Simulation summary

crystal, symmetry, case, method, remark, result
ruthenium–antimony neutral-atom pair in isolation, -, "lowest-lying state found, measured from the free-atom dissociation limit", scalar-relativistic Hartree-Fock, not checked against measurements, interatomic potential energy U(r) at r = 0.35 Å 8676.3 eV; interatomic potential energy U(r) at r = 0.4 Å 5975.0 eV; interatomic potential energy U(r) at r = 0.45 Å 4307.7 eV; interatomic potential energy U(r) at r = 0.5 Å 3205.6 eV; interatomic potential energy U(r) at r = 0.6 Å 1840.0 eV; interatomic potential energy U(r) at r = 0.7 Å 1058.4 eV
the reaction N(CH3)2* → CH3NCH2* + H* on Si-terminated C54-TiSi2(111), -, -, harmonic transition-state theory on rev-vdW-DF2, this method missed its lab check on barriers, "log10 of the forward rate coefficient in s⁻¹ at 200 °C 1.6; log10 of the forward rate coefficient in s⁻¹ at 300 °C 3.5; log10 of the forward rate coefficient in s⁻¹ at 400 °C 4.9; log10 of the site-normalized backward rate constant in s⁻¹ at unit coverages, 300 °C 4.0"
low-density a-InGaZnO4 model with ρ = 5.53 g·cm⁻³, -, "O atom (neighbours Ga at 1.78 Å (which has 4 O), In at 1.98 Å (4 O); 3.89 Å from the defect) at an O vacancy (charge +2; the missing O was bonded to 3 In and 1 Zn; nearest metals In at 2.2 Å, In at 2.4 Å, In at 2.8 Å, In at 3.3 Å and Zn at 3.5 Å)", LAK on r²SCAN geometries, such values missed their lab check; a learned potential made the glass; includes a lasting rearrangement of the glass, NQCC C_Q for ¹⁷O -5.20 MHz; EFG asymmetry parameter η 0.73
oxygen–antimony neutral-atom pair in isolation, -, "lowest-lying state found, measured from the free-atom dissociation limit", scalar-relativistic MP2, not checked against measurements, interatomic potential energy U(r) at r = 0.5 Å 836.0 eV; interatomic potential energy U(r) at r = 0.6 Å 470.1 eV; interatomic potential energy U(r) at r = 0.7 Å 277.8 eV; interatomic potential energy U(r) at r = 0.8 Å 171.6 eV; interatomic potential energy U(r) at r = 0.9 Å 108.6 eV; interatomic potential energy U(r) at r = 1 Å 67.74 eV
amorphous Ga2O3, -, "Ga atom (neighbours O at 1.86, 1.89, 1.89, 1.94 and 2.03 Å; nearest metal Ga at 2.66 Å; 3.52 Å from the defect) at an O vacancy (charge +1; the missing O was bonded to 2 Ga; nearest metals Ga at 1.7 Å, Ga at 1.9 Å, Ga at 3.0 Å, Ga at 3.5 Å and Ga at 3.6 Å)", DFT (r2SCAN), a learned potential made the glass; this form is never the stable one in HSE06, integrated s spin density within the atom's PAW sphere -0.001 electrons; p-projected spin density integrated over the atomic PAW sphere -0.001 electrons; on-site d spin population (PAW sphere) 0.000 electrons
the gas-phase dissociation Ni(CO)(PF3) → Ni(CO) + PF3, -, -, ωB97M-V//ωB97X-D3(BJ), not checked against measurements, bond cleavage energy at 0 K 1.53 eV
wurtzite GaN with Mg on 8.33% of the cation sites and Ti on 8.33% of the cation sites, -, "(0001) film at +2% biaxial strain, one quasi-random Ga40Mg4Ti4N48 cell", DFT-LDA, not checked against measurements, "static dielectric constant perpendicular to c at fixed strain 11.12; static dielectric constant parallel to c at constant strain, ε∥^S 12.83"
C_Mo defect 3.0 Å below the Mo(100) surface, -, C shifts off the site during geometry optimization, BEEF-vdW on rescaled rev-vdW-DF2 geometries, the same calculation in rev-vdW-DF2 missed its lab check on pure metals, "E_sub (C from CH4(g) − 2 H2(g), Mo to Mo(s)) 3.67 eV; energy change on moving the impurity to this site from an equivalent site 4.6 Å below the surface -0.20 eV"
hydroxylated monoclinic ZrO2 (-111) surface with a bridging OH density of 4.5 nm⁻², -, "reaction Mo(CO)6 → MoC6O6* (in which its C bonds to the surface's O), slab cell with a surface area of 1.33 nm²", optB88-vdW//r²SCAN+rVV10, not checked against measurements, "final-state energy with products adsorbed, relative to reactants at infinite separation -0.44 eV"
"vacancy-compensated Mg-doped Pca2₁ HfO2, Mg on 3.12% of cation sites and vacancies on 1.56% of O sites", -, "(001) thin film under -3% biaxial strain, one quasirandom Hf31MgO63 supercell", r²SCAN+rVV10, -, mean Born effective charge on Mg atoms 2.25 e; mean Born effective charge on Hf atoms 5.18 e; mean Born effective charge on O atoms -2.58 e
tantalum mononitride (TaN), P-6m2, "freestanding nanowire (growth direction [10-10], diameter 0.99 nm), 36 atoms per unit cell, composition Ta18N18, T = 300 K, transport along the wire axis", DFT (r2SCAN), "not checked against measurements; magnetic here, unlike the bulk, perhaps spuriously", G_ball 1.53 G₀; ballistic conductance per unit area 0.155 ×10¹⁵ S/m²; Sharvin conductance per unit area relative to the bulk value 4.33; conductivity relative to bulk at the same constant relaxation time 2.21; percentage of ballistic conductance from the spin channel that dominates transport 63 %
T-phase (P42/nmc) HfO2 (001) film with 6 layers of metal ions and vacuum on both sides, -, "Miller indices based on a 3.6 × 3.6 × 5.2 Å unit cell, replacement of 3 O with 2 N, 1 such per 25 Å² cell on each surface", HSE06 on r²SCAN+rVV10 geometries, "not checked against measurements; the film left that phase as it relaxed, and what it became depends on the search", "surface excess energy per unit area, averaged over the top and bottom surfaces and referenced to the crystal and free NH3 and H2O at 0 K 4.269 J m⁻²; energy with respect to the bulk monoclinic (P21/c) phase and isolated NH3 and H2O molecules at 0 K 1283.7 meV per cation; energy to replace 3 O of the bare film with 2 N, using NH3 and producing H2O (negative if favored) 4.665 eV; magnitude of the vacuum-level step across the film 0.00 eV"